One N2 molecule in amorphous-phase CaMgSi$_{2}$O$_{6}$ (most stable location in one simulation box, center-to-nearest-atom distance in undisturbed glass: 2.09 Å, shortest contact: N···O 2.60 Å) was studied in r2SCAN on r2SCAN+rVV10 geometries (remark: not checked against measurements; a learned potential made the glass; bonds of the glass change), where its solution energy (relative to the free gas, negative if bound) equals 0.90 eV.